HSE06 run on a Si dangling bond (backed by three N) with added Br near the interface of SiO2 on Si3N4, 6.8 Å into the amorphous Si3N4 from interface 1 (remark: one site in one model; the glass itself may hold the carrier; a lower structure may be missing; the passivant doesn't stay bonded at the defect; the defect moves or rebonds away from this site; a nearby site is lower; a lower state of another sort isn't counted; its rebonding leaves an atom further out short of a bond; this method missed its lab check) finished: (+2/0) charge transition level above the VBM of amorphous Si₃N₄ = 0.83 eV